{"formula": "amorphous mixed oxide of indium, gallium and zinc in the atomic proportions 1:2:1", "case": "O atom (neighbours Ga at 1.85 Å (which has 4 O), Ga at 1.86 Å (4 O), Zn at 2.03 Å (4 O); 3.43 Å from the defect) at an O vacancy (charge 0; the missing O was bonded to 1 In, 1 Ga and 1 Zn; nearest metals In at 1.3 Å, Ga at 1.7 Å, Zn at 3.2 Å, In at 3.4 Å and Zn at 3.5 Å)", "xc": "LAK with a full core hole on r²SCAN geometries", "remark": "such values missed their lab check; a learned potential made the glass; includes a lasting rearrangement of the glass", "O K-edge onset energy relative to that of the same atom in the defect-free cell [eV]": -0.01, "ΔE_centroid (O K-edge XAS, relative to the same atom without the defect) [eV]": 0.09}
{"formula": "amorphous ternary oxide containing indium and gallium in a mole ratio of 1 to 1", "case": "O atom (of a hydroxyl; neighbours Ga at 1.95 Å (which has 5 O), In at 2.16 Å (5 O); H at 0.975 Å; 0.98 Å from the defect) at interstitial H (charge +1; as a hydroxyl; nearest metals Ga at 2.4 Å, Ga at 2.4 Å, In at 2.8 Å, In at 2.9 Å and Ga at 3.0 Å)", "xc": "r²SCAN with a full core hole", "remark": "such values missed their lab check; a learned potential made the glass; includes a lasting rearrangement of the glass", "O K-edge onset energy relative to that of the same atom in the defect-free cell [eV]": 1.46, "ΔE_centroid (O K-edge XAS, relative to the same atom without the defect) [eV]": 0.91}
{"formula": "glassy Ga2O3", "case": "O atom (neighbours Ga at 1.84 Å (which has 4 O), Ga at 1.85 Å (4 O), Ga at 2.11 Å (6 O); 3.77 Å from the defect) at an O vacancy (charge +2; the missing O was bonded to 3 Ga; nearest metals Ga at 1.6 Å, Ga at 2.5 Å, Ga at 2.7 Å, Ga at 3.2 Å and Ga at 3.3 Å)", "xc": "r²SCAN with half a core hole", "remark": "such values missed their lab check; a learned potential made the glass", "O K-edge onset energy relative to that of the same atom in the defect-free cell [eV]": 0.32, "ΔE_centroid (O K-edge XAS, relative to the same atom without the defect) [eV]": 0.16}
{"formula": "amorphous mixed oxide of indium, gallium and zinc in the atomic proportions 5:1:6", "case": "O atom (neighbours Zn at 1.90 Å (which has 3 O), Zn at 1.91 Å (3 O), Zn at 1.98 Å (5 O), In at 2.23 Å (5 O); 3.08 Å from the defect) at an O vacancy (charge +2; the missing O was bonded to 4 Zn; nearest metals Zn at 2.5 Å, Zn at 2.6 Å, Zn at 2.6 Å, Zn at 2.9 Å and Zn at 3.0 Å)", "xc": "r²SCAN with half a core hole", "remark": "such values missed their lab check; a learned potential made the glass", "O K-edge onset energy relative to that of the same atom in the defect-free cell [eV]": 0.22, "ΔE_centroid (O K-edge XAS, relative to the same atom without the defect) [eV]": 0.11}
{"formula": "amorphous ternary oxide containing indium and zinc in a mole ratio of 1 to 2", "case": "O atom (of a hydroxyl; neighbours Zn at 2.00 Å (which has 4 O), In at 2.17 Å (6 O), In at 2.24 Å (6 O); H at 1.020 Å; 1.02 Å from the defect) at interstitial H (charge +1; as a hydroxyl; nearest metals Zn at 2.3 Å, Zn at 2.4 Å, In at 2.4 Å, Zn at 2.4 Å and In at 2.8 Å)", "xc": "r²SCAN with half a core hole", "remark": "such values missed their lab check; a learned potential made the glass", "O K-edge onset energy relative to that of the same atom in the defect-free cell [eV]": 1.81, "ΔE_centroid (O K-edge XAS, relative to the same atom without the defect) [eV]": 1.77}
{"formula": "amorphous ternary oxide containing indium and gallium in a mole ratio of 1 to 5", "case": "O atom (neighbours Ga at 1.84 Å (which has 4 O), Ga at 1.98 Å (3 O), In at 2.22 Å (6 O); 3.14 Å from the defect) at an O vacancy (charge 0; the missing O was bonded to 1 In and 2 Ga; nearest metals In at 1.8 Å, Ga at 1.8 Å, Ga at 3.0 Å, Ga at 3.1 Å and Ga at 3.5 Å)", "xc": "r²SCAN with a full core hole", "remark": "such values missed their lab check; a learned potential made the glass", "O K-edge onset energy relative to that of the same atom in the defect-free cell [eV]": -0.71, "ΔE_centroid (O K-edge XAS, relative to the same atom without the defect) [eV]": 0.03}
{"formula": "amorphous ternary oxide containing gallium and zinc in a mole ratio of 2 to 1", "case": "O atom (neighbours Ga at 1.83 Å (which has 4 O), Ga at 1.88 Å (4 O), Zn at 2.06 Å (4 O); 2.06 Å from the defect) at an O vacancy (charge +2; the missing O was bonded to 3 Ga; nearest metals Ga at 2.1 Å, Ga at 2.1 Å, Ga at 2.6 Å, Ga at 2.8 Å and Zn at 2.9 Å)", "xc": "r²SCAN with half a core hole", "remark": "such values missed their lab check; a learned potential made the glass", "O K-edge onset energy relative to that of the same atom in the defect-free cell [eV]": -0.33, "ΔE_centroid (O K-edge XAS, relative to the same atom without the defect) [eV]": -0.37}
{"formula": "low-density amorphous structure of InGaZnO4 at 4.75 grams per cubic centimetre", "case": "O atom (neighbours Ga at 1.83 Å (which has 4 O), Ga at 1.93 Å (5 O), Ga at 1.99 Å (5 O); 2.71 Å from the defect) at an O vacancy (charge +2; the missing O was bonded to 1 In and 2 Ga; nearest metals In at 2.0 Å, Ga at 2.7 Å, Ga at 3.0 Å, Ga at 3.2 Å and Ga at 3.7 Å)", "xc": "LAK with a full core hole on r²SCAN geometries", "remark": "such values missed their lab check; a learned potential made the glass; includes a lasting rearrangement of the glass", "O K-edge onset energy relative to that of the same atom in the defect-free cell [eV]": -0.67, "ΔE_centroid (O K-edge XAS, relative to the same atom without the defect) [eV]": 0.13}
{"formula": "amorphous In2O3", "case": "O atom (neighbours In at 2.00 Å (which has 4 O), In at 2.13 Å (6 O), In at 2.14 Å (6 O); 2.74 Å from the defect) at an O vacancy (charge +2; the missing O was bonded to 4 In; nearest metals In at 2.3 Å, In at 2.5 Å, In at 2.5 Å, In at 2.7 Å and In at 3.7 Å)", "xc": "r²SCAN with a full core hole", "remark": "such values missed their lab check; a learned potential made the glass", "O K-edge onset energy relative to that of the same atom in the defect-free cell [eV]": -0.40, "ΔE_centroid (O K-edge XAS, relative to the same atom without the defect) [eV]": 0.18}
{"formula": "amorphous Ga-Zn oxide (Ga:Zn = 1:5)", "case": "O atom (neighbours Zn at 1.77 Å (which has 2 O), Zn at 1.91 Å (4 O), Zn at 1.92 Å (4 O); 3.07 Å from the defect) at an O vacancy (charge +2; the missing O was bonded to 1 Ga and 2 Zn; nearest metals Ga at 1.8 Å, Zn at 2.1 Å, Zn at 2.5 Å, Zn at 3.2 Å and Zn at 3.6 Å)", "xc": "LAK with a full core hole on r²SCAN geometries", "remark": "such values missed their lab check; a learned potential made the glass", "O K-edge onset energy relative to that of the same atom in the defect-free cell [eV]": -0.53, "ΔE_centroid (O K-edge XAS, relative to the same atom without the defect) [eV]": 0.09}
{"formula": "amorphous ternary oxide containing indium and zinc in a mole ratio of 2 to 1", "case": "O atom (of a hydroxyl; neighbours In at 2.17 Å (which has 5 O), In at 2.19 Å (6 O); H at 0.991 Å; 0.99 Å from the defect) at interstitial H (charge +1; as a hydroxyl; nearest metals In at 2.4 Å, In at 2.7 Å, In at 2.8 Å, In at 2.9 Å and In at 3.3 Å)", "xc": "r²SCAN with a full core hole", "remark": "such values missed their lab check; a learned potential made the glass", "O K-edge onset energy relative to that of the same atom in the defect-free cell [eV]": 1.60, "ΔE_centroid (O K-edge XAS, relative to the same atom without the defect) [eV]": 0.95}
{"formula": "amorphous ternary oxide containing indium and gallium in a mole ratio of 1 to 2", "case": "O atom (neighbours Ga at 1.83 Å (which has 4 O), Ga at 1.86 Å (4 O), In at 2.17 Å (5 O); 2.64 Å from the defect) at an O vacancy (charge 0; the missing O was bonded to 2 In and 2 Ga; nearest metals Ga at 1.5 Å, In at 1.8 Å, In at 2.2 Å, Ga at 2.5 Å and Ga at 3.7 Å)", "xc": "r²SCAN with a full core hole", "remark": "such values missed their lab check; a learned potential made the glass", "O K-edge onset energy relative to that of the same atom in the defect-free cell [eV]": -0.23, "ΔE_centroid (O K-edge XAS, relative to the same atom without the defect) [eV]": -0.22}